First-principles data

We ran r²SCAN on AlB2As3 (space group I-4m2) (10 GPa) (remark: without LO-TO splitting) and found that its top zone-centre optical mode is 710 cm⁻¹.

When Ca2P (space group R-3m) is calculated with r²SCAN+D3(BJ), the DOS within ~0.4 eV of E_F is 0.470 states/eV per atom and the highest Γ-point phonon frequency of the simulation cell is 296.8 cm⁻¹.